- C5H9CdClN2S3 (space group P-1): r2SCAN+rVV10 electron mass 18° off the [110] direction 2.2 m₀, electron mass 14° off the [101] direction 6.9 m₀, electron mass 10° off the [1−1−1] direction 11 m₀